First-principles data

Formula & Symmetry & Case & Theory & Workfunction [eV] \\
\hline
rhombohedral MgY$_{4}$Zn$_{2}$Al intermetallic & R$\bar{3}$m, No. 166 & (10$\bar{1}$0) facet, 5.9 Å film & r2SCAN & 3.3 \\
tetragonal calcium bismuth arsenide Ca$_{2}$BiAs (110) surface & P4/mmm, No. 123 & 12.5 Å film & HSE06 & 3.7 \\
monoclinic Pt$_{5}$Ni$_{4}$ intermetallic & C2/m, No. 12 & (001) facet, 7.6 Å film & HSE06 & 4.7 \\
orthorhombic yttrium iridium boride YIr$_{2}$B$_{2}$ (010) surface & Fddd, No. 70 & 6.9 Å film & PBEsol & 4.7 \\